Computed values

[r2SCAN] amorphous phase of In-Ga-Zn-O with 1:3:2 cation stoichiometry, O atom (bonded to 1 In and 3 Zn; 3.96 Å from the defect) at an O vacancy (charge +2; the missing O was bonded to 1 In and 3 Ga; nearest metals Ga at 2.2 Å, In at 2.3 Å, Ga at 2.5 Å, Ga at 2.6 Å and Ga at 3.0 Å) (remark: such values missed their lab check; a learned potential made the glass): ¹⁷O C_Q = 1.59 MHz, electric field gradient asymmetry parameter = 0.22
[HSE06 on r²SCAN geometries] amorphous Ga₂O₃, O atom (bonded to 3 Ga; 1.54 Å from the defect) at interstitial H (charge -1; as a hydroxyl; nearest metals Ga at 2.4 Å, Ga at 2.5 Å, Ga at 2.5 Å, Ga at 2.6 Å and Ga at 2.7 Å) (remark: such values missed their lab check; a learned potential made the glass; metals trap two of the electrons, and in HSE06 such forms are almost never as stable as charge +1; includes a lasting rearrangement of the glass): ¹⁷O C_Q = 4.49 MHz
[r2SCAN] amorphous phase of In-Ga-Zn-O with 3:1:2 cation stoichiometry, O atom (bonded to 1 In, 1 Ga and 1 Zn; 3.19 Å from the defect) at an O vacancy holding one H (charge +1; as H on metal; the missing O was bonded to 3 In and 1 Ga; nearest metals In at 2.0 Å, In at 2.2 Å, In at 2.3 Å, Ga at 2.8 Å and Zn at 3.2 Å) (remark: such values missed their lab check; a learned potential made the glass): ¹⁷O C_Q = 4.96 MHz, electric field gradient asymmetry parameter = 0.23
[LAK on r²SCAN geometries] amorphous oxide of In and Zn in the atomic ratio 1:5, O atom (of a hydroxyl; neighbours Zn at 1.99 Å (which has 4 O), Zn at 2.00 Å (4 O), Zn at 2.08 Å (4 O); H at 0.977 Å; 0.98 Å from the defect) at interstitial H (charge +1; as a hydroxyl; nearest metals Zn at 2.5 Å, Zn at 2.5 Å, Zn at 2.5 Å, Zn at 2.6 Å and Zn at 2.7 Å) (remark: such values missed their lab check; a learned potential made the glass): ¹⁷O C_Q = -5.89 MHz, electric field gradient asymmetry parameter = 0.25
[HSE06 on r²SCAN geometries] amorphous In-Ga-Zn oxide (In:Ga:Zn = 2:1:2), O atom (bonded to 3 In and 1 Zn at 1.96 to 2.33 Å), defect-free, quenched sample 1 (remark: such values missed their lab check; a learned potential made the glass): ¹⁷O C_Q = -2.27 MHz
[LAK on r²SCAN geometries] amorphous InGaZnO₄, O atom (bonded to 1 In, 1 Ga and 1 Zn; 3.18 Å from the defect) at an O vacancy holding one H (charge -1; as H on metal; the missing O was bonded to 2 In, 1 Ga and 1 Zn; nearest metals In at 1.6 Å, In at 2.0 Å, Zn at 2.2 Å, Ga at 3.3 Å and Ga at 3.4 Å) (remark: such values missed their lab check; a learned potential made the glass; metals trap two of the electrons, and in HSE06 such forms are almost never as stable as charge +1): ¹⁷O C_Q = 5.39 MHz
[HSE06 on r²SCAN geometries] amorphous phase of In-Ga-Zn-O with 10:1:1 cation stoichiometry, O atom (bonded to 3 In and 1 Zn at 1.95 to 2.26 Å), defect-free, quenched sample 2 (remark: such values missed their lab check; a learned potential made the glass): ¹⁷O C_Q = -1.72 MHz
[r2SCAN] amorphous oxide of Ga and Zn in the atomic ratio 1:2, O atom (bonded to 1 Ga and 2 Zn; 1.59 Å from the defect) at an O vacancy holding two H (charge +2; as one H on metal and a hydroxyl; the missing O was bonded to 2 Ga and 1 Zn; nearest metals Ga at 1.8 Å, Ga at 1.9 Å, Zn at 2.3 Å, Zn at 2.7 Å and Zn at 3.6 Å) (remark: such values missed their lab check; a learned potential made the glass): ¹⁷O C_Q = 3.47 MHz, electric field gradient asymmetry parameter = 0.26